{"formula": "monoclinic hafnium oxide", "case": "iridium interstitial defect (Ir_i), charge +1, atom: Ir with 4 O at 2.05 to 2.06 Å and 2 Hf at 2.54 Å, part of the defect", "xc": "r2SCAN ΔSCF", "remark": "such values missed their lab check, which had only other elements; the frozen core may make Ir's shifts too large", "Ir 4f XPS chemical shift vs. Ir on the Hf site (q = -1) [eV]": -0.80, "initial-state component of the Ir 4f XPS chemical shift, referenced to iridium substituting for hafnium in the -1 charge state [eV]": -0.52, "final-state contribution to the Ir 4f core-level shift relative to Ir on the Hf site in charge state -1 [eV]": -0.28}
{"formula": "clean Si(001)-2x1", "case": "reaction SiH3CH3(g) → SiH2CH3* + H* (dissociative adsorption; SiH2CH3 goes to the C atom and H to the Si atom) at the two atoms of one dimer (bare Si and bare C), 2.36 nm² simulation cell", "xc": "r2SCAN+rVV10", "remark": "not checked against measurements", "adsorption energy prior to reaction, negative for binding [eV]": -0.44, "ΔE_rxn from the separated reactants to the product [eV]": -2.31}
{"formula": "Be-doped InP (F-43m, 3.1×10²⁰ cm⁻³, 1.56% of In sites substituted)", "case": "periodically arranged neutral impurities, cell dimensions from r2SCAN+rVV10 for the undoped crystal, no spin-orbit interaction", "xc": "LAK on r2SCAN geometries", "remark": "not checked against measurements", "host-core-aligned shift of the valence band maximum (VBM) with doping [eV]": 0.025, "Bloch spectral weight of the VB edge [%]": 98, "beryllium character of the valence band edge [%]": 0.2, "change in CBM energy due to doping, with the host atom cores as reference [eV]": 0.020, "remaining spectral weight at the bottom of the conduction band [%]": 100, "projection of the CBM state onto Be [%]": 0.3}
{"formula": "Cu2HfIn", "sg": "Fm-3m, cubic", "case": "r2SCAN-relaxed structure", "xc": "r2SCAN + Boltzmann transport with a constant mean free path", "remark": "this method missed its lab check", "ordinary Hall effect (OHE) coefficient at 295 K (weak field, negative for electrons) [×10⁻¹⁰ m³/C]": -2.56}
{"formula": "gaseous Ag(NEtMe)", "xc": "ωB97M-V//PBE0-D3(BJ)", "spin multiplicity of the ground state": 1}
{"formula": "clean TiN(100) slab", "case": "F atom (bonded to B) of intact adsorbed BF3, coverage 0.86 × 10¹⁴ cm⁻²", "xc": "PBEsol ΔSCF on r2SCAN+rVV10 geometries", "remark": "its lab check passed, but had no case like this", "F 1s XPS peak position on a Fermi-referenced binding-energy scale calibrated with one measured line [eV]": 686.80}
{"formula": "a Si dangling bond (backed by three Si) near the interface of SiO2 on Si0.75Ge0.25(001) strained to Si", "case": "0.8 Å into the Si0.75Ge0.25 from interface 2, total charge +1, reaction: Si-H → bare Si + H in a nearby bond", "xc": "HISS", "remark": "one path at one site in one model; the products have a lower arrangement; the same calculation in HSE06 missed its lab check", "activation energy of the reverse reaction [eV]": 0.78}
{"formula": "surface reaction Si3H8_ads → SiH3SiH2SiH2_ads + H_ads on tetragonal MoSi2(110) terminated by both Mo and Si atoms", "xc": "harmonic transition-state theory on r2SCAN+rVV10//rev-vdW-DF2", "remark": "the same calculation in rev-vdW-DF2 missed its lab check on barriers; a bond is so stretched that an adsorbate may be little more than its pieces; it probably has a faster way to split", "common logarithm of the rate constant of the back reaction in s⁻¹ per site, at 300 °C and unit coverages": 2.0}
{"formula": "tetragonal P42/nmc Hf0.5Zr0.5O2 with Ba substituting 9.38% of the cation sites and charge-compensating vacancies on 4.69% of the O sites", "case": "stress-free, Zr15Hf14Ba3O61 SQS supercell, one configuration", "xc": "r2SCAN+rVV10", "remark": "not checked against measurements; the tetragonal cell is distorted, and is tetragonal only on average", "shortest axis of the pseudocubic unit cell [Å]": 5.160, "bpc (apc ≤ bpc ≤ cpc) [Å]": 5.161, "max(apc, bpc, cpc) [Å]": 5.166}
{"formula": "surface reaction Ti(CH3)I3(a) → TiI3(a) + CH3(a) over Al-terminated TiAl(110) (γ phase)", "xc": "optB88-vdW//rev-vdW-DF2", "remark": "the same calculation in rev-vdW-DF2 missed its lab check", "activation energy from the adsorbed reactant [eV]": 0.52}
{"formula": "F + La system (two neutral atoms in free space)", "case": "CM-frame energies, classical scattering off the repulsive wall of the lowest electronic state found", "xc": "scalar-relativistic PBE0", "remark": "not checked against measurements", "diffusion cross section at 100 eV [Å²]": 3.11, "diffusion cross section at 300 eV [Å²]": 1.98, "diffusion cross section at 1000 eV [Å²]": 0.994}
{"formula": "gaseous ZrOBr", "case": "name: bromooxozirconium", "xc": "CCSD(T)//ωB97X-D3(BJ)", "remark": "not checked against measurements; spin-contaminated", "vertical electron affinity EA_v [eV]": 1.67}